DFT results

## LuCa2O2N (I4/mmm, #139)
DD-r2SCANH with spin-orbit coupling results
DD-r²SCANH direct–fundamental gap difference E_g,dir − E_g: 0.04 eV

## AlGaLi2Si2(1 1 2) surface (P-4m2, #115)
DFT-r2SCAN results
surface energy σ: 0.89 J m-2

## kyanite (Al2SiO5)
PBE0 results
electronic part of the relative permittivity (ε_el): 2.89
wavenumber of the lowest optical phonon at the Γ point: 177 1/cm
maximum zone-center phonon frequency with LO-TO splitting: 1103 1/cm
average frequency of the IR-active modes: 442 1/cm

## LiCaTiTaO6 (P42/n)
r2SCAN with the gap of HSE06, with independent particles results
365 nm k value of the film: 0.00
Re(ñ) of the film at 365 nm: 2.44